Computed values

Within r2SCAN, Ba2Pt4Ga3Sn (P-4m2) is found to have a ρλ along the worst axis of 52.9 ×10⁻¹⁶ Ω m².

Ba$_2$FeO$_6$W (Immm) was studied in r2SCAN+U, where its ΔE to next VB (same spin) equals 1.42 eV.